First-principles data

Within r2SCAN+rVV10, C8H14O10 [No. 14] is found to have a theoretical band-gap energy of 5.32 eV.
FeSi3 [P21/m] was studied in r²SCAN, where its plasma energy ħω_p equals 1.60 eV, its root-mean-square Fermi velocity equals 3.25 ×10⁵ m/s, its interconnect figure of merit ρλ equals 67.7 ×10⁻¹⁶ Ω m², its ω_p,min equals 1.05 eV, its highest plasma frequency ω_p in any direction equals 2.15 eV and its ρλ product along the best axis equals 40.6 ×10⁻¹⁶ Ω m².